Calculated properties

reaction Ir(MeCp)(cod)* + H* → Ir(cod)* + MeCpH* on Ir(211), MeCpH: 1-methylcyclopentadiene, cod: 1,5-cyclooctadiene by harmonic transition-state theory on optB88-vdW//rev-vdW-DF2 (remark: the same calculation in rev-vdW-DF2 missed its lab check on barriers; a much lower path may exist) -> log10 of the forward rate constant in s⁻¹ at 200 °C, per site at unit coverages -1.4, log10 of the forward rate constant in s⁻¹ at 300 °C, per site at unit coverages 1.3, log10 of the forward rate constant in s⁻¹ at 400 °C, per site at unit coverages 3.1, log10 of the site-normalized backward rate constant in s⁻¹ at unit coverages, 300 °C -10.4
one Ag atom on free-standing pristine monolayer 1T-PtS2 by RPBE on r2SCAN+rVV10 geometries (remark: the same calculation in r2SCAN+rVV10 missed its lab check; the highest hop lies on one face, not in the crossing) -> energy at the penetration transition state, referenced to the free atom 2.35 eV
rutile-structured TiO<sub>2</sub> with 1 magnesium substituted for titanium and 1 missing oxygen atom per 8 formula units, most stable configuration found, (110)-oriented film, 0% in-plane biaxial strain, Cm symmetry, axes of the ideal rutile cell, a ≤ b by PBEsol (remark: the same calculation in r2SCAN+rVV10 missed its lab check; for one orientation of the dopants; the cell is polar, so this may be a frozen ferroelectric's response; r2SCAN+rVV10 missed a lab check of how strain shifts anatase's soft mode; undoped rutile TiO2 comes out much too soft) -> frequency of the soft mode polarized along a 32 cm⁻¹, frequency of the b-polarised soft phonon 32 cm⁻¹, frequency of the soft mode polarized along c 88 cm⁻¹, soft-mode fraction of the ionic dielectric constant along a 0.22, relative contribution of the soft mode to the lattice dielectric constant along b 0.22, relative weight of the soft mode in the phonon part of the permittivity (E ∥ c) 0.29
V_GaH_3 near the interface of amorphous Al<sub>2</sub>O<sub>3</sub> on amorphous InGaZnO<sub>4</sub>, z = 0.4 Å into amorphous InGaZnO<sub>4</sub>, with z = 0 at interface 1 by TASK (remark: one site in one model; shallow levels aren't counted; includes a wider rearrangement of the stack) -> stable charge state at the VBM of amorphous InGaZnO<sub>4</sub> 4 e, stable charge state at the CBM of amorphous InGaZnO<sub>4</sub> 0.00 e